crystal  symmetry  system  theory  remark  specific surface energy [J/m^2]
RhSbO4  P2_1/c, no. 14  (010) slab, 4.6 Å thick film  MS-PBEl  doubtful: it includes the strain energy of another functional's geometry  1.0
CuTa  P4/nmm, no. 129  (100) slab, 11.1 Å thick film  AM05  doubtful: it includes the strain energy of another functional's geometry  2.8
VAgK2Se4  Fddd, no. 70  (100) slab, 5.9 Å thick film  DFT (r2SCAN)  -  0.7
FeLa  R-3m, no. 166  (11-20) slab, 7.9 Å thick film  DFT (r2SCAN)  doubtful  1.0
Zr4InSiC2  P-6m2  (11-20) surface, 8.3 Å film  TM  doubtful: it includes the strain energy of another functional's geometry  2.2
MgCuS2  P3m1  (11-20) surface, 5.7 Å film  DFT-PBEsol  -  0.6
In3Ti  I4/mmm, no. 139  (100) slab, 6.2 Å thick film  DFT (LDA)  doubtful: it includes the strain energy of another functional's geometry  1.2
SrCaAg  C2/m  (001) surface, 21.7 Å film  DFT (r2SCAN)  -  0.6
RhIr3  P6_3/mmc, no. 194  (0001) slab, 6.6 Å thick film  WC  doubtful: it includes the strain energy of another functional's geometry  2.6
Al3Au3La  Pmmn, no. 59  (100) slab, 8.8 Å thick film  DFT-PBEsol  -  1.3
Ba3Pd2Ge4  C2/m  (110) surface, 4.0 Å film  DFT-PBEsol  -  0.8
AuZn5  P-62m  (10-10) surface, 16.5 Å film  r²SCAN+SOC  doubtful: it includes the strain energy of another functional's geometry  1.0
TcCs2Br6  Fm-3m, no. 225  (111) slab, 12.1 Å thick film  DFT (r2SCAN)  -  0.1
ZnCu5Au4  C2/m, no. 12  (110) slab, 11.2 Å thick film  DFT (r2SCAN)  -  1.4
BaI2O6  C2/c, no. 15  (110) slab, 12.3 Å thick film  hybrid DFT (HSE06)  -  0.2
Ga3N2P  C2, no. 5  (100) slab, 15.2 Å thick film  WC  doubtful: it includes the strain energy of another functional's geometry  1.0
Sn3Nb2  Cmce, no. 64  (001) slab, 14.2 Å thick film  HISS  doubtful: it includes the strain energy of another functional's geometry  1.6
AlInMg  P4/nmm, no. 129  (100) slab, 6.2 Å thick film  hybrid DFT (HSE06)  doubtful: it includes the strain energy of another functional's geometry  0.6
Ti4N3  I4/mmm, no. 139  (100) slab, 10.4 Å thick film  DFT (r2SCAN)  -  1.6
AuIrBa2Ge  P4/nmm, no. 129  (110) slab, 6.5 Å thick film  PET-MAD-S 1.6 (machine-learned potential)  -  0.6
PbCs2F2Cl2  I4/mmm, no. 139  (100) slab, 7.3 Å thick film  DFT-PBEsol  -  0.2
layered RhLiO2  R-3m, no. 166  (11-20) slab, 4.6 Å thick film  vdW-DF2  doubtful: it includes the strain energy of another functional's geometry  2.0
AlGaCa6  I4/mmm, no. 139  (100) slab, 10.5 Å thick film  DFT-PBEsol  -  0.6
rutile MgF2  P42/mnm  (110) surface, 13.1 Å film  PET-MAD-S 1.6 (machine-learned potential)  -  0.8